the reaction CH2NCH2CH2N* → CHNCH2CH2N* + H* on Al/Ni-terminated NiAl(110)
functional: r2SCAN+rVV10//rev-vdW-DF2
remark: the same calculation in rev-vdW-DF2 missed its lab check
intrinsic activation energy of the surface step, from the adsorbed reactant: 0.81 eV

O on Se's site in free-standing monolayer WSe2 (2H) under 2% biaxial tension
functional: HSE
most stable charge state for EF at midgap: 0.00 e
only stable charge state: 0.00 e

(101) surface of α-cristobalite SiO2 with a single-silanol density of 4.9 nm⁻², O atom (bonded to C and Hf; one of 4 alike) of intact adsorbed Hf(OiPr)4, surface concentration Γ = 0.61 nm⁻²
functional: HSE06 ΔSCF on r2SCAN+rVV10 geometries
remark: not checked against measurements; at best metastable, as a reacted form is lower
core-level O 1s binding-energy shift (relative to O bonded to C and Hf in gaseous Hf(OiPr)4): -0.23 eV

gas-phase dissociation Ti(NH2)(NMe2)2 → Ti(NMe2)2 + NH2
functional: ωB97M-V//ωB97X-D3(BJ)
remark: not checked against measurements
bond dissociation energy at 0 K: 4.13 eV

amorphous InGaZnO4 of low density (5.24 g/cm³), O atom (bonded to 2 In and 1 Zn at 1.90 to 2.13 Å), defect-free, quenched sample 5
functional: LAK on r2SCAN geometries
remark: such values missed their lab check; a learned potential made the glass
NQCC C_Q for ¹⁷O: 5.02 MHz

cleavage of surface-bound SiF into adsorbed F and Si atoms on the Co/Si-terminated (100) facet of CoSi
functional: optB88-vdW//rev-vdW-DF2
remark: not checked against measurements
reaction energy at infinite separation of the adsorbed species: 0.06 eV

SiO2/Si(110) interface, Si atom (bonded to 4 O at 1.59 to 1.62 Å; 3.4 Å from the defect's centre; 2.4 Å into the amorphous SiO2 from the interface) at interstitial H (charge -1; 0.1 Å into the Si from the interface) in a stack
functional: r2SCAN ΔSCF on HSE06 geometries
remark: atoms' shifts narrowly missed their lab check; one small model of the interface; the frozen core made Si's shifts 12% too large in test molecules
ΔBE (Si 2p, same atom, with defect minus without): -0.83 eV

pristine Cu(100), reaction aniline → NHPh* + H* (by N-H scission), 1.01 nm² surface unit cell
functional: rev-vdW-DF2//r2SCAN+rVV10
remark: not checked against measurements
energy of the adsorbed products relative to the separated reactants: -0.63 eV

bare Ir(111) surface, C atom (bonded to O and 2 C, and to Ir of the surface; C-O 1.40 Å, C-C 1.49 to 1.51 Å, C-surface Ir 2.18 Å) of intact adsorbed acetylacetone (enol), surface concentration Γ = 0.98 nm⁻²
functional: r2SCAN+rVV10
height z (z = 0 at the top heavy atom of the adsorbate-free surface): 2.1 Å

β-Si3N4(0001) functionalized with NH2 at 6.0/nm² and NH at 6.0/nm², band of the Si-N stretch of NH2 bonded to Si (mixed with the motion of the slab's own bonds; skeletal bend at Si bonded to four N; 9 modes per cell), 1.5 nm² supercell
functional: r2SCAN+rVV10
remark: such values missed their lab check in r2SCAN+rVV10
position of the band's lowest-lying mode in the harmonic approximation: 820 cm⁻¹
position of the band's highest-lying mode in the harmonic approximation: 852 cm⁻¹
harmonic frequency ω seen with the IR field perpendicular to the surface plane: 852 cm⁻¹
harmonic frequency for in-plane polarization: 820 cm⁻¹

aqueous Si(NH2)3-NHBH2 + HF + H3O⁺ reaction (Si–N cleavage, SiBN cluster model), 3 extra explicit H2O, [preassociated etchant] = 1 M, associative mechanism
functional: ωB97M-V/SMD//B3LYP-D4
remark: this method missed its lab check; probably overstates the barrier, as another protonated group would leave first; ωB97M-V's Si-N barriers are far below those from measured etch rates
Δ‡G at 25 °C (greatest increase from the reactants or any preceding local minimum): 118.3 kJ/mol
per-bond log10 TST rate (rate in s⁻¹) for 1 M preassociated etchant at T = 25 °C: -7.9

amorphous mixed oxide of indium, gallium and zinc in the atomic proportions 2:2:1, O atom (bonded to 1 Ga and 3 Zn at 1.82 to 2.03 Å), defect-free, melt-quenched sample 4
functional: HSE06 on r2SCAN geometries
remark: such values missed their lab check; a learned potential made the glass
NQCC C_Q for ¹⁷O: -3.05 MHz

short-circuited Pt/PbTiO3/Pt heterostructure (tetragonal P4mm film, all layers (001)-oriented), 25 cation planes thick, ending in TiO2, fcc Pt strained to fit the film, abrupt single-domain model, planes counted from the interface that the polarization points away from
functional: r2SCAN+rVV10
remark: not checked against measurements
PDOS of cation plane 13 at the Fermi level: 1.1e-08 per eV per cation
PDOS of cation plane 14 at the Fermi level: 2.1e-09 per eV per cation
PDOS of cation plane 15 at the Fermi level: 1.3e-07 per eV per cation
PDOS of cation plane 16 at the Fermi level: 3.5e-08 per eV per cation
PDOS of cation plane 17 at the Fermi level: 2.2e-06 per eV per cation
PDOS of cation plane 18 at the Fermi level: 7.3e-07 per eV per cation

the reaction CHNH* → CNH* + H* on Ru/Si-terminated CsCl-type RuSi(110)
functional: rev-vdW-DF2
remark: not checked against measurements
reaction energy at infinite separation of the adsorbed species: 0.18 eV

hydroxylated (-111) surface of monoclinic ZrO2 with 4.5 bridging OH groups per nm², surface Zr atom (bonded to 6 O, and to N of the adsorbate; 1.5 Å below the adsorbate-free surface's top heavy atom) beside intact adsorbed pyridine, surface concentration Γ = 0.75 nm⁻²
functional: PBEsol ΔSCF on r2SCAN+rVV10 geometries
remark: its lab check passed, but had no case like this; less sure for a transition metal in a compound
Zr 3d5/2 core-level shift with respect to the substrate line: -0.20 eV

F on O's site in amorphous In-Zn oxide (In:Zn = 1:5), at an O site originally bonded to Zn at 2.00 Å, Zn at 2.11 Å, In at 2.15 Å, In at 2.21 Å, Fermi level at the conduction band minimum, against ½F2 and ½O2
functional: r²SCAN
remark: a learned potential made the glass; not checked against measurements; one site in one model
E_f (q = +1): -1.71 eV